Simulation summary

[r2SCAN molecular dynamics] Ir(111), with a quarter layer of O in fcc hollows (2×2), recoil ejection of O from the surface, one trajectory with 4.96 eV imparted along the outward normal to the topmost atom, O, held to the surface by 3 O-Ir bonds, 1.02 nm² surface cell at 0 K: force pulling the O back (at 7.31 fs) = 4.27 eV/Å, force pulling the O back (at 17.17 fs) = 2.89 eV/Å, force pulling the O back (at 32.47 fs) = 0.87 eV/Å, force pulling the O back (at 50.47 fs) = 0.40 eV/Å
[r2SCAN molecular dynamics] initially bare TiN(100), then modified (N replaced by 2 O: 11.2 per nm²), recoil ejection of O from the surface, kick along the outward normal to the O atom, which has 2 O-Ti bonds to the surface and lies 0.08 Å below the highest atom, 0.71 nm² cell at 0 K, one trajectory after a recoil of 11.31 eV: force pulling the O back (at 56.5 fs) = 0.65 eV/Å, force pulling the O back (at 72.25 fs) = 0.33 eV/Å